BaAg2Al2 in P4/nmm, (100) surface, 9.2 Å film by HSE06 hybrid DFT => near-Fermi-level density of states (DOS, window half-width ≈ 0.2 eV) 0.524 states/eV per atom
In2CrTeO8 in Cmmm by r2SCAN+rVV10 => magnetization M 0.2 Bohr magnetons per atom
U2Pd2In in P4/mbm by SOGGA => magnetization M 0.8 Bohr magnetons per atom
MnBiO₄(110) in I4₁/amd, thickness t = 5.1 Å by HSE06 hybrid DFT => electron affinity (EA) 5.2 eV
Zr₄Sn₂CN(112̄0) in P3̄m1, thickness t = 5.0 Å by HSE06 hybrid DFT => work function φ 3.2 eV
BaThSb₂(112̄0) in R3̄m, thickness t = 11.5 Å by HSE06 hybrid DFT => theoretical band gap 0.4 eV
CaGa₂SnO₆ in R3̄ by HISS => atomic volume 13 Å3/atom
Y₂Ni₃ZnGa₄ in P4̄m2, neutral Ni antisite on the Y site (Ni_Y), 30 atoms per supercell, pure elements as reference by r2SCAN+rVV10 (remark: doubtful: it includes the strain energy of another functional's geometry) => ΔE_f 4.2 eV
MgCu2SiSSe3 in Cm, (010) surface, 7.9 Å film by HSE06 hybrid DFT => E_vac − E_VBM 6.3 eV
SrPd₅Bi₂(001) in Immm, thickness t = 17.2 Å by DFT (PBEsol) => specific surface energy 1.0 J m⁻²
Cs₂SnBrI₃(100) in Immm, thickness t = 14.4 Å by DFT (PBEsol) => theoretical band gap 1.2 eV
ScRhGe in P-62m by r2SCAN+SOC => theoretical band gap 0.0 eV